1. rhombohedral moly disulfide, interstitial silicon, μ$_{i}$ = μ$_{i}$(pure element) for every species: r2SCAN+rVV10 with HSE06 band edges (remark: a lower state may be missing; not checked against measurements) defect formation enthalpy with the Fermi energy at midgap 3.01 eV, preferred defect charge q with the electron chemical potential at mid-gap 2 e
2. one Re atom on free-standing graphene with a divacancy: RPBE on r2SCAN+rVV10 geometries (remark: the same calculation in r2SCAN+rVV10 missed its lab check) energy of the lowest-energy site referenced to the adatom on the pristine sheet -7.38 eV, transition-state energy for passing through the sheet, relative to an adatom on the pristine sheet -5.64 eV
3. In-Ga-Zn oxide (amorphous, 3:2:1 metal atomic ratio), In atom (neighbours O at 2.10, 2.11, 2.13, 2.19, 2.25 and 2.29 Å; nearest metal Ga at 3.07 Å; 4.93 Å from the defect) at an O vacancy (charge +1; the missing O was bonded to 1 In, 1 Ga and 1 Zn; nearest metals Ga at 1.9 Å, Zn at 2.5 Å, In at 2.6 Å, In at 3.1 Å and Ga at 3.4 Å): HSE06 on r2SCAN geometries (remark: not checked against measurements; a learned potential made the glass; it may ionize in a larger cell; this method's Ga and In couplings were 30 to 70% too small in two measured radicals; the isotropic part lacks core polarization; this form is never the stable one in HSE06) ¹¹⁵In isotropic hyperfine coupling constant 67.6 MHz, weakest principal hyperfine coupling to the indium-115 nucleus 65.9 MHz, ¹¹⁵In hyperfine coupling tensor principal component (intermediate in magnitude) 66.1 MHz, ¹¹⁵In hyperfine interaction along the principal axis of strongest coupling 70.8 MHz
4. an O vacancy near the interface of SiO2 on Si0.75Ge0.25(001) strained to Si, 4.5 Å into the amorphous SiO2 from interface 2, at a site bonded to 2 Si, Fermi level at the VBM of Si0.75Ge0.25, against O2 molecules: HSE06 hybrid DFT (remark: one site in one model; not checked against measurements) formation energy of the defect with charge q = +1 7.89 eV, formation energy of the defect with charge q = 0 5.76 eV
5. free pair of neutral vanadium and copper atoms, state: lowest found, energy reference: free atoms: scalar-relativistic MP2 (remark: not checked against measurements; less sure, as one determinant describes the pair poorly) interaction energy at a separation of 1.1 Å 43.89 eV, interaction energy at a separation of 1.2 Å 26.54 eV, interaction energy at a separation of 1.3 Å 16.23 eV
6. silylated α-cristobalite SiO$_{2}$(101) (OSiMe3 coverage 2.4 nm⁻², OH coverage 2.4 nm⁻²), band of the antisymmetric Si-O stretch of O bonded to two Si (the higher in wavenumber of 2 such; one mode per cell), 1.6 nm² per periodic cell: DFT (PBEsol) (remark: not checked against measurements; one of several forms of this termination; rough, from few k-points) IR intensity per cell summed over both in-plane directions 90 km/mol
7. reaction TaF5(g) + H2(g) + NH3(g) → TaN(s) + 5 HF(g): r2SCAN+rVV10//rev-vdW-DF2 (remark: this method missed its lab check, putting depositions too far uphill) reaction energy (electronic) 3.77 eV, Gibbs free energy change at 200 °C for gaseous reactants and products each at 1 bar 2.64 eV, Gibbs free energy change at 300 °C for gaseous reactants and products each at 1 bar 2.40 eV, Gibbs free energy change at 400 °C for gaseous reactants and products each at 1 bar 2.16 eV
8. monoclinic (P21/c) Hf0.5Zr0.5O2 with Ga on 18.8% of the cation sites and compensating vacancies on 4.69% of the O sites, stress-free, one quasi-random Hf13Zr13Ga6O61 cell: r2SCAN meta-GGA (remark: the cell is held, and may deform if free) direction-averaged clamped-strain static permittivity 17.9, smallest principal component of the clamped static dielectric tensor 16.2, median principal value of the static relative permittivity tensor, constant strain 18.3, largest principal static dielectric constant at fixed strain 19.2
9. elemental silicon (Si) in Fd$\bar{3}$m, ordered Se-for-Si substitution (1 per 16 Si sites), F$\bar{4}$3m Si$_{15}$Se cell, zero net charge, (111)[11$\bar{2}$] shear deformation with all other strains free to relax: r2SCAN meta-GGA shear force per unit deformed area at 1.4% shear strain 0.50 GPa, shear force per unit deformed area at 3.5% shear strain 1.17 GPa, shear force per unit deformed area at 7% shear strain 2.04 GPa, shear force per unit deformed area at 10.5% shear strain 2.83 GPa, shear force per unit deformed area at 14% shear strain 3.69 GPa, shear force per unit deformed area at 17.5% shear strain 4.48 GPa
10. organosilicate glass (SiCOH) with CH3/Si = 1/3 (Si$_{30}$C$_{10}$O$_{55}$H$_{30}$ model), one HCl molecule, at one supercell's bottleneck, with a closest H–H contact of 2.37 Å and its centre 1.31 Å from the nearest atom of the empty host: r2SCAN+rVV10 (remark: not checked against measurements; the glass is a bond-switching model; what the saddle joins is unconfirmed; a lower path may be missing; the top is approximate, as no saddle converged) activation energy of permeability (peak of the lowest-barrier path across the glass, gas-phase reference) 0.51 eV, activation energy for diffusion, from the most stable site to the top of the easiest path through the glass 0.97 eV, ZPE correction to the activation energy of permeation 0.04 eV
11. Gd,Ce-codoped m-HfO$_{2}$ (P21/c), 12.5% Gd and 6.25% Ce per cation site, compensating V_O on 3.12% of O sites, relaxed lattice parameters and positions (zero stress), one Hf$_{26}$Gd$_{4}$Ce$_{2}$O$_{62}$ SQS, no configurational averaging: HSE06 hybrid DFT (remark: not checked against measurements; 4f levels left out) theoretical electronic band gap (counting any defect levels) 3.92 eV
12. As dangling bond (backed by one Al, one Ga and one In) with added F near the interface of Al2O3 on As-terminated In0.5Ga0.5As(001), in the In$_{0.5}$Ga$_{0.5}$As, 1.1 Å away from interface 1 with Al$_{2}$O$_{3}$, top (001) face, arsenic termination: r2SCAN meta-GGA (remark: one site in one model; the site was built around H, so may be tight; a lower structure may be missing; the passivant doesn't stay bonded at the defect; the defect moves or rebonds away from this site; not checked against measurements) binding energy (positive if bound) relative to interstitial F 8.6 Å into the In0.5Ga0.5As (Fermi level at the VBM of In0.5Ga0.5As) 2.11 eV, binding energy (positive if bound) relative to interstitial F 8.6 Å into the In0.5Ga0.5As (Fermi level at mid-gap of In0.5Ga0.5As) 2.11 eV, binding energy (positive if bound) relative to interstitial F 8.6 Å into the In0.5Ga0.5As (Fermi level at the CBM of In0.5Ga0.5As) 2.11 eV
13. gaseous C3H8, name: propane: binary-encounter-Bethe (BEB) theory on Hartree-Fock orbitals with an ωB97M-V threshold (remark: its ionization threshold is unsure) maximum of the total ionization cross section σ$_{ion}$(E) for electron collisions 8.53 Å²
14. a-InGaZnO$_{4}$ model prepared by cooling at 270 K/ps, Ga atom (bonded to 4 O; to 5 O without the defect; 2.23 Å from the defect) at an O vacancy holding two H (charge 0; as two H on metals; the missing O was bonded to 2 Ga and 1 Zn; nearest metals Zn at 1.8 Å, Ga at 2.0 Å, Ga at 2.2 Å, In at 3.6 Å and Zn at 3.7 Å): LAK on r2SCAN geometries (remark: such values missed their lab check; a learned potential made the glass; includes a lasting rearrangement of the glass) nuclear quadrupole coupling constant C_Q of ⁷¹Ga 29.3 MHz
15. gas-phase dissociation CuCp(OH2)⁺ (rearranged) → CuCp + H2O⁺: ωB97M-V//ωB97X-D3(BJ) (remark: not checked against measurements) dissociation energy at 0 K 6.48 eV
16. substitutional nitrogen impurity (N_O) in amorphous In-Ga-Zn-O of composition In:Ga:Zn = 4:2:3, O site with bonds of 1.88 Å to Ga, 2.05 and 2.06 Å to Zn and 2.41 Å to In before substitution: HSE06 hybrid DFT (remark: a learned potential made the glass; not checked against measurements, and a related check on crystals missed; one site in one model) incorporation energy of ½N$_{2}$ into the O vacancy (initial charge 0, final charge -1, Fermi energy at the CBM, negative if exothermic) -0.67 eV, incorporation energy of ½N$_{2}$ into the O vacancy (initial charge +2, final charge -1, Fermi energy at the CBM, negative if exothermic) -1.11 eV
17. the reaction acac* + HCOOH* → Hacac* + HCOO* on Ni(111), Hacac: acetylacetone (enol), acac: acetylacetonate: RPBE//rev-vdW-DF2 (remark: not checked against measurements) reaction energy relative to isolated adsorbed species, without coadsorbate interactions -0.23 eV
18. zinc-blende boron monoarsenide, phosphorus atom occupying a boron lattice site, zero net charge: r2SCAN meta-GGA (remark: rough, as its electronic state depends on the k-points) P displacement from the ideal lattice site 0.10 Å
19. polar orthorhombic (Pca21) ZrO$_{2}$ with Ca on 3.12% of the cation sites and compensating vacancies on 1.56% of the O sites, (111) film, +1% biaxial strain, one Zr$_{31}$CaO$_{63}$ SQS: r2SCAN+rVV10 cell volume per cation 34.45 Å³, avg. polar displacement of anions vs. ideal fluorite lattice sites 0.266 Å, average in-plane normal stress, (σ$_{1}$ + σ$_{2}$)/2, tension positive 3.3 GPa
20. KNbO$_{3}$ crystallized in a perovskite lattice, coherently strained (001) film, biaxial ε$_{∥}$ = -2%, P4mm symmetry, referred to pseudocubic axes with b ≥ a: DFT-LDA (remark: not checked against measurements) a-axis length 3.885 Å, unit-cell edge length b 3.885 Å, lattice constant c 4.057 Å, volume per f.u. 61.22 Å³, mean metal–anion–metal bridging angle between octahedra 172.6 deg
21. 2L SnSe$_{2}$ with antiparallel AbC-AcB stacking order, ε$_{biaxial}$ = -2%, registry given bottom first, anions in caps: rev-vdW-DF2 (remark: not checked against measurements) change in electrostatic potential from the bottom vacuum to the top vacuum 25.2 mV, interlayer shear mode of rigid layers 17.3 cm^-1, rigid-layer LBM frequency 26.8 cm^-1, average electrostatic potential at the top-layer atoms relative to the bottom-layer atoms 30.4 mV
22. NH$_{2}$/NH-terminated amorphous Si$_{3}$N$_{4}$ (4.3 NH$_{2}$/nm², 4.3 NH/nm²), reaction N-H* + Ru(tmm)(CO)3 → N-Ru(CO)3(tmm·H)* (Ru(tmm)(CO)3 = tricarbonyl(trimethylenemethane)ruthenium) at a full inhibitor layer of 1,2,4-triazole (bound by triazole + NH2* → C2H2N3* + NH3; 3.4 per nm²), less one molecule per cell,, in-plane cell area 1.16 nm²: optB88-vdW//r2SCAN+rVV10 (remark: not checked against measurements; its edge-sharing tetrahedra may be unusually reactive; one patch of a glass that a learned potential made; the slab has a lower form) transition-state energy relative to the separated reactants 0.86 eV, surface reaction barrier starting from the adsorbed state 1.82 eV, change in transition-state energy due to the inhibitor (inhibited − uninhibited, most favorable site on each) 0.73 eV, ΔE$_{rxn}$ (separated reactants → adsorbed products) 0.11 eV
23. the gas-phase dissociative electron attachment e⁻ + SiF3(SMe) → SiF3 + SMe⁻: CCSD(T)//ωB97X-D3(BJ) (remark: not checked against measurements) thermochemical onset at 0 K 2.22 eV
24. elementary step CHNH* + * → HCN* + H* on Al$_{3}$Ti(110) with Al termination: r2SCAN+rVV10//rev-vdW-DF2 (remark: the same calculation in rev-vdW-DF2 missed its lab check) intrinsic activation energy of the surface step, from the adsorbed reactant 1.12 eV
25. ethylenediamine adsorbed on bare Cu(111), associative (non-dissociative) adsorption at 1.14 nm⁻²: vdW-DF2 shortest interfacial N-Cu bond, adsorbate N to substrate Cu 2.27 Å
26. In-Ga-Zn oxide (amorphous, 3:1:1 metal atomic ratio), O atom (bonded to 3 In and 1 Zn; 3.68 Å from the defect) at an O vacancy holding one H (charge +1; as H on metal; the missing O was bonded to 1 In and 3 Zn; nearest metals Zn at 2.0 Å, Zn at 2.1 Å, Zn at 2.4 Å, In at 2.5 Å and In at 3.0 Å): HSE06 on r2SCAN geometries (remark: such values missed their lab check; a learned potential made the glass) nuclear quadrupole coupling constant C_Q of ¹⁷O 2.03 MHz
27. Si-O bond breaking by OH⁻(aq) in SiO$_{2}$ modeled as a SiF$_{3}$-OSi(OH)$_{3}$ cluster, 3 extra explicit H2O, [etchant] = 1 M, associative pathway: B3LYP-D4/C-PCM (remark: this method missed its lab check) increase in Gibbs energy at 25 °C across the pair of points setting the barrier in ωB97M-V 73.9 kJ/mol
28. unsupported 3-cation-layer HfO$_{2}$ (100) slab cleaved from the antipolar Pbca phase, indexing cell: 10.0 × 5.2 × 5.0 Å, adsorbates: none: one-shot HSE06 on r2SCAN+rVV10 orbitals and geometries (remark: this method missed its lab check; it may have no barrier to the lower form; only metastable; the k-mesh can miss a band edge) ionization energy from the bulk VBM at the surface with the higher vacuum level 8.85 eV, ionisation energy from the bulk band edge (face with the lower vacuum level) 8.61 eV
29. monoclinic HfO2(010) between TiN(001) electrodes, O atom (bonded to 3 Hf at 2.04 to 2.13 Å; 2.6 Å from the defect's centre; 4.3 Å into the monoclinic HfO2(010) from the electrode's outer plane) at F on O's site (2.1 Å into the monoclinic HfO2(010) from the electrode's outer plane) in a stack: r2SCAN ΔSCF (remark: atoms' shifts narrowly missed their lab check; one small model of the interface; the stack has a lower, rebuilt form; includes a wider rearrangement of the stack; atoms move off their sites; the shift's zero is unsure by a few tenths of an eV) BE(O 1s) − mean BE(O 1s in defect-free monoclinic HfO$_{2}$(010), 3–5.5 Å from the metal) 0.19 eV
30. gadolinium-doped tetragonal HfO$_{2}$ (space group P42/nmc) with Gd on 12.5% of its cation sites and compensating vacancies on 3.12% of its O sites, epitaxial constraint: polar phase (111), biaxial strain -2%, orientation of lowest energy for this phase, 1 SQS, Hf$_{28}$Gd$_{4}$O$_{62}$: DFT-LDA (remark: not checked against measurements; the tetragonal cell is distorted, and is tetragonal only on average) ε$_{∞}$ (mean) 5.09
31. copper interstitial in amorphous ZrSiO$_{4}$, charge state q = +1, arithmetic mean over cells: HSE06 on r2SCAN geometries (remark: not checked against measurements; a learned potential made the glass) overall barrier to travel 10 Å from the most stable position 1.29 eV
32. Si$_{2}$N$_{2}$O (amorphous), reaction Si-N + NH3 → Si-NH2 + H-N of one molecule with one Si-N bond, single site selected for a low product, r(Si–N) = 1.87 Å, 1 O + 3 N on the attacked Si, 3 Si on the leaving N, angles to the bond 89°/153°: transition-state theory on r2SCAN+rVV10 (remark: not checked against measurements; a learned potential made the glass; may be several orders of magnitude too high; the highest of 2 saddles; no tunnelling or back reaction) log10 of the reaction rate constant k in s⁻¹ at 25 °C, starting from the molecular precursor state beside the bond -2.9, log10(r/s⁻¹) for the per-bond rate r at 25 °C and an equilibrium gas pressure of 1 bar -4.8